WSi2, [1-11] step on the (110) surface, C11b structure, unreconstructed, one layer high, from the vicinal (2 1 -1) surface with terraces 5.9 Å wide, second lowest-energy edge termination in PBEsol at midway chemical potentials, whose least coordinated atom is Si with 5 neighbours, with 1 more Si atom per period than the crystal and its terraces would have, for the Si atom with 8 neighbours within 3.13 Å by DFT-PBEsol => outward displacement from the bulk site (normal to the vicinal surface) -0.02 Å, mean change in its bond lengths from the bulk -0.5 %
NiSi2, close-packed A-step edge (square microfacet) on the (111) face, CaF2 structure, single-trilayer step on unreconstructed (113) vicinal, complete Si/Ni/Si terraces of width 5.5 Å, next-to-lowest-energy PBEsol edge termination at the center of the chemical potential window, 5-coordinate Si as its least coordinated site, 1 additional Si per edge repeat compared with bulk plus terraces, evaluated at the 5-coordinate Si (bonds counted up to 2.80 Å) by DFT-PBEsol => outward displacement from the bulk site (normal to the vicinal surface) -0.19 Å, mean change in its bond lengths from the bulk -2.6 %
cubic TiN (210) surface (space group Fm-3m), 16.1 Å thick slab, relaxed (1×1) surface cell, cleaved between planes 0.95 Å apart, both surfaces terminated by Ti and N, Ti atom 1.79 Å below the topmost atom by DFT-r2SCAN (remark: r2SCAN probably overstates the clean faces' magnetism) => outward displacement from the bulk site 0.11 Å, lateral displacement from the bulk site 0.11 Å, Bader charge 1.83 e, shortest Ti-N distance 2.012 Å
Mo (space group Im-3m), step along [01-1] (that of faces tilted towards (111)) on the (211) surface, unreconstructed, one layer high, from the vicinal (322) surface with terraces 9.0 Å wide, for the Mo atom with 13 neighbours within 3.25 Å by DFT-PBEsol => outward displacement from the bulk site (normal to the vicinal surface) 0.09 Å, mean change in its bond lengths from the bulk -0.8 %, centre of its occupied d states (relative to the Fermi level) -2.67 eV
cubic RuAl (111) surface (space group Pm-3m), Al termination, Ru site 0.64 Å deeper than the outermost atom, 15.5 Å slab with Ru-terminated back face, cleaved at a 0.86 Å interplanar gap, geometry optimized with 1×1 periodicity by DFT-r2SCAN (remark: r2SCAN probably overstates the clean faces' magnetism) => outward displacement from the bulk site 0.05 Å, lateral displacement from the bulk site 0.00 Å, Bader charge -2.25 e, shortest Ru-Al distance 2.517 Å, atomic magnetic moment 0.00 μB
MoSi2, [001] step on the (110) surface, C11b structure, unreconstructed, one layer high, from the vicinal (530) surface with terraces 9.0 Å wide, mean over the Mo atoms with 8 neighbours within 3.13 Å by DFT-PBEsol => outward displacement from the bulk site (normal to the vicinal surface) -0.09 Å, mean change in its bond lengths from the bulk -1.0 %, centre of its occupied d states (relative to the Fermi level) -2.37 eV
Cu (space group Fm-3m), open step along [11-2] on the (111) surface, unreconstructed, one layer high, from the vicinal (354) surface with terraces 10.1 Å wide, mean over the Cu atoms with 9 neighbours within 3.03 Å by DFT-PBEsol => outward displacement from the bulk site (normal to the vicinal surface) -0.01 Å, mean change in its bond lengths from the bulk -0.5 %, centre of its occupied d states (relative to the Fermi level) -2.59 eV
cubic NiAl (space group Pm-3m), step along [010] on the Al-terminated (100) surface, unreconstructed, one layer high, from the vicinal (501) surface with terraces 14.3 Å wide, second lowest-energy edge termination in PBEsol at midway chemical potentials, whose least coordinated atom is Al with 6 neighbours, with 0.5 more Al atoms per period than the crystal and its terraces would have, for the Ni atom with 12 neighbours within 2.98 Å by DFT-PBEsol => outward displacement from the bulk site (normal to the vicinal surface) 0.08 Å, mean change in its bond lengths from the bulk 1.5 %, centre of its occupied d states (relative to the Fermi level) -2.26 eV
PtAl2 (space group Fm-3m), (111) surface, fluorite-type structure, 17.0 Å slab, relaxed in the 1×1 cell, cut between atomic planes 1.70 Å apart, with Al outermost on both sides, for the Pt atom 0.62 Å below the outermost atom by DFT-r2SCAN => outward displacement from the bulk site -0.03 Å, lateral displacement from the bulk site 0.00 Å, Bader charge -3.67 e, shortest Pt-Al distance 2.486 Å
NbAl3 (space group I4/mmm), (001) surface, D022 structure, 17.1 Å slab, relaxed in the 1×1 cell, cut between atomic planes 2.14 Å apart, with Al outermost on one side and Nb and Al on the other, on the side cut with Nb and Al outermost, for the outermost Al atom by DFT-r2SCAN (remark: may depend on the slab's thickness) => outward displacement from the bulk site 0.21 Å, lateral displacement from the bulk site 0.00 Å, Bader charge 0.15 e, shortest Al-Nb distance 2.724 Å
hexagonal Ru (space group P63/mmc), [0001] step on the (10-10) surface, single-height step modelled by the stepped (4-1-30) surface without reconstruction, terraces 9.4 Å across ending in two closely spaced planes, edge termination ranked second in stability by PBEsol, whose most undercoordinated atom is 5-coordinate Ru, for the 11-coordinate Ru atom counting neighbours out to 3.15 Å by DFT-PBEsol => outward displacement from the bulk site (normal to the vicinal surface) 0.00 Å, mean change in its bond lengths from the bulk 0.0 %, centre of its occupied d states (relative to the Fermi level) -3.13 eV
cubic Ir (space group Fm-3m), [010] step on the (100) surface, Ir atom coordinated by 6 atoms within 3.25 Å, non-reconstructed (301) vicinal with single-height steps separating terraces of width 5.8 Å by DFT-PBEsol => outward displacement from the bulk site (normal to the vicinal surface) -0.18 Å, mean change in its bond lengths from the bulk -3.3 %, centre of its occupied d states (relative to the Fermi level) -2.71 eV
cubic Al3Sc (100) surface (space group Pm-3m), L12 structure, 16.3 Å slab, relaxed in the 1×1 cell, cut between atomic planes 2.04 Å apart, with Al and Sc outermost on one side and Al on the other, on the side cut with Al outermost, for the outermost Al atom by DFT-r2SCAN => outward displacement from the bulk site 0.06 Å, lateral displacement from the bulk site 0.00 Å, Bader charge -0.18 e, shortest Al-Al distance 2.887 Å
hexagonal Be (10-11) surface (space group P63/mmc), slab thickness 15.5 Å, relaxed 1×1 surface cell, interlayer spacing at the cut 1.43 Å, Be at a depth of 0.23 Å from the outermost atom by DFT-r2SCAN => outward displacement from the bulk site 0.03 Å, lateral displacement from the bulk site 0.07 Å, shortest Be-Be distance 2.152 Å
CoSi2, A step (close-packed, with a square microfacet) on the (111) surface, fluorite structure, unreconstructed, terrace ending in a whole Si-Co-Si layer, one layer high, from the vicinal (335) surface with terraces 11.9 Å wide, second lowest-energy edge termination in PBEsol at midway chemical potentials, whose least coordinated atom is Si with 5 neighbours, stoichiometric, mean over the Si atoms with 6 neighbours within 2.76 Å by DFT-PBEsol => outward displacement from the bulk site (normal to the vicinal surface) -0.16 Å, mean change in its bond lengths from the bulk -2.3 %
cubic Al (210) surface (space group Fm-3m), slab thickness 16.1 Å, relaxed 1×1 surface cell, interlayer spacing at the cut 0.89 Å, Al at a depth of 0.69 Å from the outermost atom by DFT-r2SCAN => outward displacement from the bulk site 0.10 Å, lateral displacement from the bulk site 0.03 Å, Bader charge 0.16 e, shortest Al-Al distance 2.755 Å
cubic BaF2 (110) surface (space group Fm-3m), CaF2-type, F site 2.13 Å beneath the outermost atom of a 15.3 Å slab, each surface terminated by Ba and F, cut across a 2.19 Å interplanar gap, relaxed in a 1×1 surface unit cell by DFT-r2SCAN => outward displacement from the bulk site -0.01 Å, lateral displacement from the bulk site 0.01 Å, Bader charge -0.85 e, shortest F-Ba distance 2.571 Å
cubic PbTe (110) surface (space group Fm-3m), 16.2 Å slab, relaxed in the 1×1 cell, cut between atomic planes 2.31 Å apart, with Pb and Te outermost on both sides, on one of the slab's two faces, for the outermost Te atom by DFT-r2SCAN => outward displacement from the bulk site 0.06 Å, lateral displacement from the bulk site 0.01 Å, Bader charge -0.72 e, shortest Te-Pb distance 3.066 Å
cubic Rh (space group Fm-3m), kink on the close-packed B-type step (triangular microfacet) on the (111) surface, averaged over rhodium atoms having 11 neighbors within a 3.20 Å radius, from high-index (13 15 7) without reconstruction, 9.3 Å between kinks, terraces of width 7.7 Å by DFT-PBEsol => outward displacement from the bulk site (normal to the vicinal surface) 0.03 Å, mean change in its bond lengths from the bulk -0.2 %, centre of its occupied d states (relative to the Fermi level) -2.94 eV
cubic Ag (110) surface (space group Fm-3m), slab thickness 16.0 Å, relaxed 1×1 surface cell, interlayer spacing at the cut 1.45 Å, Ag at a depth of 1.32 Å from the outermost atom by DFT-r2SCAN => outward displacement from the bulk site 0.02 Å, lateral displacement from the bulk site 0.00 Å, Bader charge -0.01 e, shortest Ag-Ag distance 2.839 Å